DFT results

With r²SCAN, we obtain for CuFGeP (space group P4/mmm) a calculated density of 5.285 g cm⁻³, an average distance from each atom to its closest neighbor of 2.220 Å, a lattice constant a of 3.629 Å, a c of 4.441 Å and an average of the 2 shortest interatomic distances from the Ge site of 2.220 Å. Calculations on O10Sn3Ti2 (space group P-421m) with PBE yield a calculated density of 5.734 g cm⁻³, an average distance from each atom to its closest neighbor of 2.007 Å, a lattice constant a of 4.752 Å and a c of 15.70 Å. Calculations on F6InLiTl2 (space group Fm-3m) (-1% strain applied along the [001] axis) with PBE yield a calculated density of 6.792 g cm⁻³, an average distance from each atom to its closest neighbor of 2.300 Å, a minimum first-shell coordination distance d_min of In of 2.118 Å, a longest In–neighbour distance in the first coordination sphere of 2.119 Å and a ⟨ε⊥⟩ of 0.471 %. Calculations on SrMnNO2 (space group P4/mmm) with PBE yield a calculated density of 5.442 g cm⁻³, an average distance from each atom to its closest neighbor of 2.061 Å, a lattice constant a of 3.983 Å, a c of 3.626 Å and an average of the 6 shortest interatomic distances from the Mn site of 1.932 Å. Calculations on AlCu (space group Pm-3m) with PBEsol yield a calculated density of 5.808 g cm⁻³, an average distance from each atom to its closest neighbor of 2.562 Å, a lattice constant a of 2.958 Å and a minimum Cu–neighbor distance d_min of 2.562 Å. Experimentally, AlCu (body-centered orthorhombic) has a density of 5.13 g/cm³. With PBEsol, we obtain for AsBiGa2 (space group R3m) a calculated density of 6.463 g cm⁻³, an average distance from each atom to its closest neighbor of 2.538 Å, a lattice constant a of 4.242 Å, a c of 20.93 Å and a minimum Bi–neighbor distance d_min of 2.665 Å. With r²SCAN, we obtain for O7Y2Zr2 pyrochlore (-1.6% isotropic strain within the (001) plane) a calculated density of 5.549 g cm⁻³, an average distance from each atom to its closest neighbor of 2.121 Å, a minimum first-shell coordination distance d_min of O of 2.069 Å, a longest O–neighbour distance in the first coordination sphere of 2.256 Å and an ε⊥ (normal to the (001) plane) of 1.077 %. Calculations on PtS4Sn (space group P-3m1) with PBE+D3(BJ) yield a calculated density of 6.091 g cm⁻³, an average distance from each atom to its closest neighbor of 2.485 Å, a lattice constant a of 3.614 Å, a c of 10.65 Å and an average of the 3 shortest interatomic distances from the S site of 2.485 Å. With r²SCAN, we obtain for NbTiS4 (space group Pmn21) a calculated density of 3.825 g cm⁻³, an average distance from each atom to its closest neighbor of 2.403 Å, a lattice constant a of 3.392 Å and an average of the 3 shortest interatomic distances from the S site of 2.439 Å. With r²SCAN, we obtain for GaIn2P3 (space group Imm2) a calculated density of 4.567 g cm⁻³, an average distance from each atom to its closest neighbor of 2.428 Å, a lattice constant a of 4.059 Å, a b of 12.19 Å, a c of 5.764 Å and an average of the 4 shortest interatomic distances from the P site of 2.492 Å. With PBEsol, we obtain for Au3In2Sb (space group C2/m) a calculated density of 12.40 g cm⁻³, an average distance from each atom to its closest neighbor of 2.843 Å, a lattice constant a of 8.662 Å, a b of 5.236 Å, a c of 5.767 Å and a lattice angle β of the conventional cell of 105.3 deg. With PBEsol, we obtain for O6Pb2SnZr (space group P4mm) a calculated density of 8.505 g cm⁻³, an average distance from each atom to its closest neighbor of 2.138 Å, a lattice constant a of 5.796 Å, a c of 4.187 Å and an average of the 5 shortest interatomic distances from the Sn site of 2.044 Å. Calculations on NiW3 (space group Fm-3m) with PBEsol yield a calculated density of 17.41 g cm⁻³, an average distance from each atom to its closest neighbor of 2.664 Å, a lattice constant a of 6.151 Å and an average of the 8 shortest interatomic distances from the Ni site of 2.664 Å. With PBE, we obtain for CN5Zr6 (space group P-3m1) a calculated density of 7.080 g cm⁻³, an average distance from each atom to its closest neighbor of 2.300 Å, a lattice constant a of 3.266 Å and an average of the 6 shortest interatomic distances from the Zr site of 2.309 Å. With rev-vdW-DF2, we obtain for AlLiO2 (space group P4mm) a calculated density of 2.117 g cm⁻³, an average distance from each atom to its closest neighbor of 1.833 Å, a lattice constant a of 3.663 Å, a c of 3.854 Å and an average of the 4 shortest interatomic distances from the Al site of 1.832 Å. Experiment gives AlLiO2 (phase not stated) a density of 2.554 g/cm³. Calculations on GaGeIn (space group P63/mmc) with PBEsol yield a calculated density of 6.391 g cm⁻³, an average distance from each atom to its closest neighbor of 2.747 Å, a lattice constant a of 4.333 Å, a c of 8.219 Å and an average of the 3 shortest interatomic distances from the Ga site of 2.502 Å. With PBEsol, we obtain for CoInNi (space group P3m1) a calculated density of 9.181 g cm⁻³, an average distance from each atom to its closest neighbor of 2.494 Å, a lattice constant a of 2.839 Å, a c of 6.023 Å and an average of the 12 shortest interatomic distances from the In site of 2.765 Å. Calculations on Pb2CGe (space group R3m) with PBEsol yield a calculated density of 8.387 g cm⁻³, an average distance from each atom to its closest neighbor of 2.411 Å, a lattice constant a of 4.046 Å, a c of 20.91 Å and a mean first-shell distance at the Pb site of 2.388 Å. Calculations on GaN3Sc2 (space group P-3m1) with PBEsol yield a calculated density of 5.267 g cm⁻³, an average distance from each atom to its closest neighbor of 2.185 Å, a lattice constant a of 3.128 Å, a c of 7.503 Å and an average of the 6 shortest interatomic distances from the Ga site of 2.157 Å. Calculations on Bi2AlFeO6 (space group Amm2) with PBE yield a calculated density of 6.848 g cm⁻³, an average distance from each atom to its closest neighbor of 1.899 Å, a lattice constant a of 7.042 Å, a b of 5.990 Å, a c of 6.862 Å and an average of the 6 shortest interatomic distances from the Al site of 2.171 Å. With PBEsol, we obtain for LuNbO4 (space group P21) a calculated density of 7.992 g cm⁻³, an average distance from each atom to its closest neighbor of 2.012 Å, a lattice constant a of 5.113 Å, a b of 5.145 Å and a lattice angle β of the conventional cell of 98.95 deg. With PBE+D3(BJ), we obtain for Sb2OTe2 (space group P4/nmm) a calculated density of 6.650 g cm⁻³, an average distance from each atom to its closest neighbor of 2.647 Å, a lattice constant a of 4.112 Å, a c of 15.20 Å and a mean first-shell distance at the Te site of 2.932 Å. With LDA, we obtain for AsInO4 (space group Cmcm) a calculated density of 5.579 g cm⁻³, a lattice constant a of 5.540 Å, a b of 8.032 Å and a c of 6.789 Å. Calculations on O4SiSn (space group P21) with PBE yield a calculated density of 3.523 g cm⁻³, an average distance from each atom to its closest neighbor of 1.745 Å, a lattice constant a of 5.297 Å, a b of 4.845 Å, a c of 7.744 Å and a lattice angle β of the conventional cell of 90.05 deg. With PBEsol, we obtain for Ba2O6TiZr (space group Fm-3m) a calculated density of 6.217 g cm⁻³, an average distance from each atom to its closest neighbor of 2.176 Å, a lattice constant a of 8.166 Å and an average of the 12 shortest interatomic distances from the Ba site of 2.888 Å. Calculations on BaO6PbZr2 (space group Pmm2) with r²SCAN yield a calculated density of 6.995 g cm⁻³, an average distance from each atom to its closest neighbor of 2.188 Å, a lattice constant a of 4.187 Å, a b of 8.367 Å, a c of 4.221 Å and an average of the 4 shortest interatomic distances from the Ba site of 2.891 Å. With r²SCAN, we obtain for PdS2Te2Zr (space group P2/m) a calculated density of 5.911 g cm⁻³, an average distance from each atom to its closest neighbor of 2.605 Å, a lattice constant a of 6.138 Å, a b of 3.732 Å, a c of 6.342 Å and a lattice angle β of the conventional cell of 91.64 deg. With PBE+D3(BJ), we obtain for Mo2SSe3 (space group P-3m1) (P-3m1 atomic arrangement with 20% mixed pairs) a calculated density of 6.681 g cm⁻³, an average distance from each atom to its closest neighbor of 2.486 Å, a lattice constant a of 3.244 Å and a c of 25.13 Å. With PBE, we obtain for Al6GaSb7 (space group R3m) a calculated density of 4.254 g cm⁻³, an average distance from each atom to its closest neighbor of 2.697 Å, a lattice constant a of 4.406 Å, a c of 75.50 Å and an average of the 4 shortest interatomic distances from the Sb site of 2.698 Å. Calculations on cubic BiLi3 (space group Fm-3m) (+1.2% isotropic strain within the (001) plane) with PBEsol yield a calculated density of 5.149 g cm⁻³, an average distance from each atom to its closest neighbor of 2.888 Å, a minimum first-shell coordination distance d_min of Li of 2.888 Å, a longest Li–neighbour distance in the first coordination sphere of 2.888 Å and an ε⊥ (normal to the (001) plane) of -1.335 %. When unstrained BiLi3 (cubic, Fm-3m) is measured, the density is 4.98 g/cm³. With PBE, we obtain for AlNb (space group R-3m) a calculated density of 5.731 g cm⁻³, an average distance from each atom to its closest neighbor of 2.890 Å, a lattice constant a of 2.924 Å, a c of 14.07 Å and an average of the 12 shortest interatomic distances from the Nb site of 2.907 Å. Calculations on F3P3Y4 (space group P2/m) with PBE yield a calculated density of 3.783 g cm⁻³, an average distance from each atom to its closest neighbor of 2.355 Å, a lattice constant a of 5.875 Å, a b of 4.304 Å, a c of 8.823 Å and a lattice angle β of the conventional cell of 95.85 deg.